{"compound": "hydroxylated m-ZrO2(-111), 4.5 bridging OH groups per nm²", "system": "ordered monolayer of the aminosilane C22H49NSi (O-H* + R-SiMe2(NMe2) → O-SiMe2R* + HNMe2, R = octadecyl), Γ = 2.25 molecules nm⁻², 1/cell", "method": "BEEF-vdW on rev-vdW-DF2 geometries", "remark": "not checked against measurements; includes a rearrangement of the surface", "reaction energy per molecule (from the uncoated surface and the gas, negative if favourable) [eV]": -2.08}
{"compound": "entrance-channel complex of the gas-phase AlH2(CH3) + BH3 → AlH3 + BH2CH3 exchange reaction", "system": "singlet state", "method": "ωB97M-V//ωB97X-D3(BJ)", "remark": "not checked against measurements", "enthalpy at 298 K relative to the separated reactants [kJ/mol]": -168.9}